First-principles data

Task: estimate the HSE result for Ga₄SiS₈ in F4̄3m.
Answer: theoretical energy band gap 1.4 eV

Q: What does r²SCAN give for KNi10Ge5 in P4/mmm?
A: The D_calc is 7.26 g/cm3, the energy relative to the most stable decomposition products is 100 meV per atom, the crystal binding energy relative to isolated atoms is 4.33 eV/atom and the DOS at EF is 0.36 per eV per atom.

Task: estimate the r²SCAN result for the (211) surface plane of Ti₆C₂N in P4₂/mnm.
Answer: work function 3.4 eV

Q: What does r²SCAN give for Ta6Nb5V3B8C8 in Cm?
A: The D_calc is 10.05 g/cm3, the energy relative to the most stable decomposition products is -2 meV per atom, the crystal binding energy relative to isolated atoms is 7.58 eV/atom and the DOS at EF is 0.19 per eV per atom.

Task: estimate the r²SCAN+U result for Ni7MnO8 in Fm-3m.
Answer: E_f -1.3 eV/atom

Task: estimate the LDA result for Sc6RuTe2 in P-62m.
Answer: D_calc 5.62 g/cm3 and DOS at EF 0.99 per eV per atom

Task: estimate the r²SCAN result for LuRh₂B₂ in I4/mmm.
Answer: theoretical energy band gap 0.0 eV

Task: estimate the r²SCAN result for CsPd₁₄AgBS₂ in P3.
Answer: B0 68 GPa